Formula  System  Theory  Remark  Result
reaction of H$_2$SO$_4$ with Al(OH)$_2$(H$_2$O)–NHAl(OH)$_2$(H$_2$O) (model compound for AlN) that cleaves the Al–N linkage in aqueous solution  3 additional explicit water molecules, 1 M preassociated etchant, incoming ligand binds to the metal first  r2SCAN-D4/SMD//B3LYP-D4  this method missed its lab check; the change with temperature is unreliable; the metal has fewer neighbors than in many solids, so may react far more easily than its film; the metal may hold too few waters; ωB97M-V's barriers on metals are below measured ones; forms with a further bridge, which can be much lower, were left out  decadic logarithm of the Eyring–Polanyi rate per bond in s⁻¹ at 80 °C with the pre-formed etchant complex at 1 mol dm⁻³ 3.3; decadic logarithm of the Eyring–Polanyi rate per bond in s⁻¹ at 160 °C with the pre-formed etchant complex at 1 mol dm⁻³ 5.2
Ge–O bond cleavage in the germanium silicate cluster model GeF$_3$–OSi(OH)$_3$ by aqueous H$_2$O$_2$ with the reagent's O–O bond left intact  3 extra explicit H2O, [etchant] = 1 M, associative pathway  LC-ωPBE-D3(BJ)/SMD//B3LYP-D4  this method missed its lab check; the change with temperature is unreliable; counts from a minimum that may not be reached  log10 of the per-bond transition state theory rate in s⁻¹ at 80 °C in 1 M etchant 5.8
Si(OH)$_2$F–OSi(OH)$_3$ + H2O (aqueous Si–O cleavage, SiO$_2$ cluster model)  associative route in pure H₂O, 2 explicit waters in addition to the reactants  DLPNO-CCSD(T)/CBS//B3LYP-D4 plus ωB97M-V/SMD solvation  this method missed its lab check; the change with temperature is unreliable  log10 of the Eyring rate constant per bond (s⁻¹) in pure water at 80 °C 0.7; log10 of the Eyring rate constant per bond (s⁻¹) in pure water at 160 °C 0.9
Sc-O bond breaking by HF$_2$⁻(aq) in Sc$_2$O$_3$ modeled as a Sc(OH)$_2$(H$_2$O)-OSc(OH)$_2$(H$_2$O) cluster  microsolvated by 3 extra waters, 1 mol/L etchant, metal binds the entering ligand first  PBE0-D3(BJ)/SMD//B3LYP-D4  this method missed its lab check; the change with temperature is unreliable; the metal has fewer neighbors than in many solids, so may react far more easily than its film; the metal may hold too few waters; ωB97M-V's barriers on metals are below measured ones; forms with a further bridge, which can be much lower, were left out  log10 of the per-bond transition state theory rate in s⁻¹ at 80 °C in 1 M etchant 5.4
the aqueous cleavage of the Al-N bond of Al(OH)2(H2O)-NHAl(OH)2(H2O) (a cluster model of AlN) by H3PO4  3 further explicit waters, etchant at 1 mol/L, a path on which the metal first binds the new group  ωB97M-V/C-PCM//B3LYP-D4  this method missed its lab check; the change with temperature is unreliable; the metal has fewer neighbors than in many solids, so may react far more easily than its film; the metal may hold too few waters; ωB97M-V's barriers on metals are below measured ones; forms with a further bridge, which can be much lower, were left out  log10 of the per-bond transition state theory rate in s⁻¹ at 80 °C in 1 M etchant 4.0; log10 of the per-bond transition state theory rate in s⁻¹ at 160 °C in 1 M etchant 5.8
the aqueous cleavage of the Si-O bond of Si(OSiH3)(CH3)2-OSiH3 (a cluster model of a low-k organosilicate) by F⁻ with NH4⁺  3 further explicit waters, etchant at 1 mol/L, its parts already together, associative path  PBE0-D3(BJ)/SMD//B3LYP-D4  this method missed its lab check; the change with temperature is unreliable  decadic logarithm of the Eyring–Polanyi rate per bond in s⁻¹ at 80 °C with the pre-formed etchant complex at 1 mol dm⁻³ -0.7
aqueous oxidation of the Si-Sb bond of Si(OH)3-SbH2 (a cluster model of antimony-doped silicon) by peracetic acid  oxidation by a one-step mechanism, 1 mol dm⁻³ etchant, 3 explicit water molecules added  r2SCAN-D4/SMD//B3LYP-D4  this method missed its lab check; the change with temperature is unreliable  log10 of the per-bond transition state theory rate in s⁻¹ at 80 °C in 1 M etchant 3.0
F⁻-induced Si–O bond scission in the SiO$_2$ model cluster SiF$_3$-OSiH$_3$ in water  A-type (associative) path, +1 explicit H2O, 1 M etchant  r2SCAN-D4/SMD//B3LYP-D4  this method missed its lab check; the change with temperature is unreliable; with so few waters the barrier may be far off  log10 of the per-bond transition state theory rate in s⁻¹ at 80 °C in 1 M etchant 2.6
aqueous cleavage of the Si-H bond of Si(OH)-H on an edge of a ten-atom cage cut from silicon and capped with H, as on a (100) face (a cluster model of silicon) by OH⁻ with N(CH3)4⁺  3 more waters included explicitly, 1 mol dm⁻³ etchant with its components already associated, proceeds associatively  r2SCAN-D4/SMD//B3LYP-D4  this method missed its lab check; the change with temperature is unreliable  decadic logarithm of the Eyring–Polanyi rate per bond in s⁻¹ at 80 °C with the pre-formed etchant complex at 1 mol dm⁻³ 4.4
water attack facilitated by H$_3$PO$_4$(aq) on the SiN_x model cluster Si(NH$_2$)$_3$-N(SiH$_3$)$_2$ with rupture of the Si–N bond  3 extra explicit H2O, [etchant] = 1 M, associative pathway  PBE0-D3(BJ)/SMD//B3LYP-D4  this method missed its lab check; the change with temperature is unreliable; probably overstates the barrier, as another protonated group would leave first; another of the molecules may react from a side branch more easily; ωB97M-V's Si-N barriers are far below those from measured etch rates  log10 of the per-bond transition state theory rate in s⁻¹ at 80 °C in 1 M etchant 3.7; log10 of the per-bond transition state theory rate in s⁻¹ at 160 °C in 1 M etchant 5.4
Si-Ge bond breaking by HF$_2$⁻(aq) in SiGe modeled as a Si(OH)$_3$-Ge(GeH$_3$)$_3$ cluster  3 extra explicit H2O, [etchant] = 1 M, associative pathway  r2SCAN-D4/SMD//B3LYP-D4  this method missed its lab check; the change with temperature is unreliable; ωB97M-V's barriers for Ge and SiGe are far above those from measured etch rates  log10 of the per-bond transition state theory rate in s⁻¹ at 80 °C in 1 M etchant 3.9
breaking of the Si-O bond in Si(OH)$_3$-OH with HF$_2$⁻ as the aqueous etching species  2 extra explicit H2O, [etchant] = 1 M, associative pathway  DLPNO-CCSD(T)/CBS//B3LYP-D4 plus ωB97M-V/SMD solvation  this method missed its lab check; the change with temperature is unreliable  log10 of the per-bond transition state theory rate in s⁻¹ at 80 °C in 1 M etchant 5.0